Calculated properties

With N12, we obtain for the Cu$_{\mathrm{Ca}}$ defect (site 2 of 2) in two-layer pseudowollastonite (calcium metasilicate) (1 in 6) a M$_{tot}$ per cell of 1 μB and a largest local magnetic moment (spin contribution) of 0.596 μB.
Calculations on the Te$_{\mathrm{Pb}}$ defect in tetragonal lead titanate (1 in 8) with r²SCAN yield a M$_{tot}$ per cell of 2 μB and a largest local magnetic moment (spin contribution) of 0.198 μB.
With r²SCAN, we obtain for the Sn$_{\mathrm{B}}$ defect in Be$_2$BO$_3$F (R$\bar{3}$c) (1 in 6) a M$_{tot}$ per cell of 1 μB.
With r²SCAN, we obtain for the V$_{\mathrm{Cd}}^{0}$ defect in CdMgS$_2$ (P$\bar{4}$m2) (32-atom cell) a M$_{tot}$ per cell of 2 μB and a largest local magnetic moment (spin contribution) of 0.305 μB.
With GGA-PBEsol, we obtain for the C$_{\mathrm{O}}$ defect (site 3 of 4) in monoclinic lanthanum tantalate (P2$_1$/c) (3.12% C) a M$_{tot}$ per cell of 2 μB and a largest local magnetic moment (spin contribution) of 0.983 μB.
Calculations on Sc substituting for Hf in BaB2HfO6 (R-3) (1 in 4) with r²SCAN yield a M$_{tot}$ per cell of 0.999 μB and a largest local magnetic moment (spin contribution) of 0.078 μB.
Calculations on the Ag$_{\mathrm{Sr}}$ defect in Al$_3$Sr$_3$Ge$_2$SbO$_{14}$ (P321) (1 in 6) with optB88-vdW yield a M$_{tot}$ per cell of 0.999 μB and a largest local magnetic moment (spin contribution) of 0.356 μB.
With HSE12s, we obtain for the Cs$_{\mathrm{i}}^{0}$ defect in PdIrCs$_2$O$_6$ (P$\bar{3}$m1) (30-atom cell) (remark: not the ground state) a M$_{tot}$ per cell of 8 μB and a largest local magnetic moment (spin contribution) of 1.446 μB.